Within r²SCAN+rVV10, a small electron polaron in SbSe2 in C2/m (remark: no self-trapped carrier was found) is found to have a polaron binding energy of 0.00 eV.

Within HSE06, a Ga-for-Ti substitution paired with a Mg-for-Ti substitution (Ga_Ti–Mg_Ti) in rutile TiO2 in P4_2/mnm (remark: sensitive to the host's soft mode; the host may rearrange around Ga_Ti–Mg_Ti(+2); shallow levels aren't counted) is found to have a maximum stable charge of 2 e.